- monoclinic BaRh2Si2 (No. 14): r²SCAN resistivity–mean free path product along the worst axis 72.8 ×10⁻¹⁶ Ω m²
- Mn3Pd5 (P4/mmm): r²SCAN manganese 3d density of states at the Fermi energy per eV per manganese atom 0.12, palladium 4d density of states at the Fermi energy per eV per palladium atom 0.15
- Cu2FeAsO6 (P1): r²SCAN+U electron effective mass along a direction 20° from [1−11] 7.9 m_0, electron effective mass along a direction 15° from [11−1] 20 m_0, electron effective mass along a direction 4° from [1−1−1] 34 m_0
- tetragonal LaCu2Ga2 (No. 139): r²SCAN mean Bader atomic volume of lanthanum 21.9 Å3, mean Bader atomic volume of copper 17.2 Å3, mean Bader atomic volume of gallium 17.8 Å3